Calculated properties

- half-Heusler ScPtSb (space group F-43m, no. 216): r²SCAN net spin moment 0.00 μB/atom
- Mg3Ni2Ge (space group Fd-3m, no. 227): r²SCAN net spin moment 0.00 μB/atom
- TaZn2Ga (space group P4/mmm, no. 123): r²SCAN net spin moment 0.00 μB/atom
- Cs2TlRuF6 (space group Fm-3m, no. 225): r²SCAN (remark: the magnetic order is undecided) net spin moment 0.10 μB/atom
- BaNiF4 (space group Cmc21, no. 36): r2SCAN+U net spin moment 0.00 μB/atom
- Cu2HgSiTeS3 (space group Cm, no. 8): r²SCAN net spin moment 0.00 μB/atom
- Hf2Ni2P3 (space group C2/m): r²SCAN net spin moment 0.00 μB/atom
- Li3Ti2V3O10 (space group P-1, no. 2): r2SCAN+U net spin moment 0.00 μB/atom
- KSbSe2 (space group P-1): r2SCAN+rVV10 net spin moment 0.00 μB/atom
- Ga6Se7 (space group P21/m): r²SCAN net spin moment 0.00 μB/atom
- NiIr3Si2 (space group P21/m, no. 11): r²SCAN net spin moment 0.00 μB/atom
- Lu2MoO6 (space group P321, no. 150): r2SCANh net spin moment 0.00 μB/atom